Computed values

Mg$_4$La$_2$PtAg in Amm2 by PBEsol (remark: without LO-TO splitting) -> top optical phonon 253 cm⁻¹
CuSn$_2$O$_3$ in P4mm, +0.75% uniaxial deformation along [110] by r2SCAN+D3(BJ) -> volume 16.0 Å³ per atom
Ruddlesden–Popper K$_3$Cd$_2$F$_7$ by PET-MAD-S 1.6 (machine-learned potential) -> volume 17.5 Å³ per atom
Hf$_3$PO in Cmcm, using the Hf$_3$PN cell parameters by optB88-vdW -> density of states within about 0.2 eV of the Fermi level 0.534 states/eV per atom
ZnBi$_2$ in P$\bar{3}$m1 by optB88-vdW (remark: doubtful: the cells may differ in a second way, such as a distortion that only some of them made, so their differences needn't come from the stated change) -> density of states within about 0.2 eV of the Fermi level 0.476 states/eV per atom
In$_2$Ga$_5$P$_5$Sb$_2$ in R3m by SevenNet-0 (machine-learned potential) -> bulk modulus 53 GPa
La$_2$CCl$_2$ in P$\bar{3}$m1 by r2SCAN+D3(BJ) -> bulk modulus 35 GPa
In2Ga2NSb3 in P3m1 by PBEsol -> lowest optical phonon at the zone centre (negative if imaginary) -130.1 cm⁻¹